Computed values

We ran r2SCAN with independent particles and r2SCAN's gap, where absorption reaches 1 per μm on CsPaO3 [Pm-3m] (gap: own, wavelength: 589, thickness: 500) (remark: by direct transitions alone, 0.58 eV above the indirect gap) and found that its photon energy at which the absorption coefficient reaches 1 μm⁻¹ is 3.79 eV.
When Ruddlesden-Popper Ba2SnO4 [I4/mmm] (gap: HSE06, wavelength: 589, thickness: 500) is calculated with r2SCAN with independent particles and HSE06's gap, where absorption reaches 1 per μm (remark: by direct transitions alone, 0.39 eV above the indirect gap), the photon energy at which the absorption coefficient reaches 1 μm⁻¹ is 4.84 eV.
When Nd4Ni3MnO12 [P-1] (gap: HSE06, wavelength: 633, thickness: 200) is calculated with r2SCAN+U with independent particles and HSE06's gap, where absorption reaches 1 per μm (remark: by direct transitions alone, 0.25 eV above the indirect gap), the photon energy at which the absorption coefficient reaches 1 μm⁻¹ is 1.45 eV.
When GeSe2 [Fdd2] (gap: HSE06, wavelength: 589, thickness: 500) is calculated with r2SCAN with independent particles and HSE06's gap, where absorption reaches 1 per μm (remark: by direct transitions alone, 0.05 eV above the indirect gap), the photon energy at which the absorption coefficient reaches 1 μm⁻¹ is 2.55 eV.
We ran r2SCAN+U with independent particles and HSE06's gap, where absorption reaches 1 per μm on Fe2O(PO4) [C2/c] (gap: HSE06, wavelength: 589, thickness: 200) (remark: by direct transitions alone, 0.15 eV above the indirect gap) and found that its photon energy at which the absorption coefficient reaches 1 μm⁻¹ is 0.97 eV.
We ran r2SCAN+rVV10 with independent particles and HSE06's gap, where absorption reaches 1 per μm on chalcopyrite ZnSiAs2 [I-42d] (remark: 0.51 eV above the gap) and found that its photon energy at which the absorption coefficient reaches 1 μm⁻¹ is 2.26 eV.
We ran r2SCAN+U with independent particles and r2SCAN+U's gap, where absorption reaches 1 per μm on FeV2O6 [C2/m] and found that its photon energy at which the absorption coefficient reaches 1 μm⁻¹ is 1.71 eV.
We ran an independent-particle absorption spectrum (r2SCAN+rVV10, shifted to HSE06's gap) on Ca3ZnO4 [P4/mmm] (remark: by direct transitions alone, 0.33 eV above the indirect gap) and found that its photon energy at which the absorption coefficient reaches 1 μm⁻¹ is 4.35 eV.